{"formula": "LaPdAl", "sg": "No. 62", "xc": "r2SCAN meta-GGA", "imaginary dielectric function ε2 (interband only) at 0.5 eV": 49, "imaginary dielectric function ε2 (interband only) at 0.75 eV": 46, "imaginary dielectric function ε2 (interband only) at 1 eV": 41, "imaginary dielectric function ε2 (interband only) at 1.25 eV": 38, "imaginary dielectric function ε2 (interband only) at 1.5 eV": 33, "imaginary dielectric function ε2 (interband only) at 2 eV": 19}
{"formula": "Sc4GePTe2", "sg": "P2/m", "xc": "r2SCAN meta-GGA", "imaginary dielectric function ε2 (interband only) at 0.5 eV": 2.1, "imaginary dielectric function ε2 (interband only) at 0.75 eV": 2.3, "imaginary dielectric function ε2 (interband only) at 1 eV": 4.7, "imaginary dielectric function ε2 (interband only) at 1.25 eV": 9.1, "imaginary dielectric function ε2 (interband only) at 1.5 eV": 12, "imaginary dielectric function ε2 (interband only) at 2 eV": 12}
{"formula": "CuAgZn", "sg": "No. 12", "xc": "r2SCAN meta-GGA", "imaginary dielectric function ε2 (interband only) at 0.5 eV": 50, "imaginary dielectric function ε2 (interband only) at 0.75 eV": 19, "imaginary dielectric function ε2 (interband only) at 1 eV": 6.8, "imaginary dielectric function ε2 (interband only) at 1.25 eV": 3.2, "imaginary dielectric function ε2 (interband only) at 1.5 eV": 1.9, "imaginary dielectric function ε2 (interband only) at 2 eV": 1.7}
{"formula": "HfTiRuIr", "sg": "No. 216", "xc": "r2SCAN meta-GGA", "imaginary dielectric function ε2 (interband only) at 0.5 eV": 62, "imaginary dielectric function ε2 (interband only) at 0.75 eV": 27, "imaginary dielectric function ε2 (interband only) at 1 eV": 18, "imaginary dielectric function ε2 (interband only) at 1.25 eV": 16, "imaginary dielectric function ε2 (interband only) at 1.5 eV": 15, "imaginary dielectric function ε2 (interband only) at 2 eV": 19}
{"formula": "Co₈Cu", "sg": "No. 139", "xc": "r2SCAN meta-GGA", "imaginary dielectric function ε2 (interband only) at 0.5 eV": 55, "imaginary dielectric function ε2 (interband only) at 0.75 eV": 41, "imaginary dielectric function ε2 (interband only) at 1 eV": 30, "imaginary dielectric function ε2 (interband only) at 1.25 eV": 28, "imaginary dielectric function ε2 (interband only) at 1.5 eV": 24, "imaginary dielectric function ε2 (interband only) at 2 eV": 18}
{"formula": "HfZr2In", "sg": "P4/mmm", "xc": "r2SCAN meta-GGA", "imaginary dielectric function ε2 (interband only) at 3 eV": 19, "imaginary dielectric function ε2 (interband only) at 5 eV": 10}
{"formula": "Y₃IrGa₃Ge₂", "sg": "No. 189", "xc": "r2SCAN meta-GGA", "imaginary dielectric function ε2 (interband only) at 0.5 eV": 18, "imaginary dielectric function ε2 (interband only) at 0.75 eV": 7.5, "imaginary dielectric function ε2 (interband only) at 1 eV": 5.4, "imaginary dielectric function ε2 (interband only) at 1.25 eV": 11, "imaginary dielectric function ε2 (interband only) at 1.5 eV": 19, "imaginary dielectric function ε2 (interband only) at 2 eV": 26}
{"formula": "Ca2Ni3Zn", "sg": "P63/mmc", "xc": "r2SCAN meta-GGA", "imaginary dielectric function ε2 (interband only) at 3 eV": 10, "imaginary dielectric function ε2 (interband only) at 5 eV": 4.7}